First-principles data

r2SCAN meta-GGA gives Ti3Cu2AgAl9 (space group R3) an average volume per atom of 16.9 Å³/atom.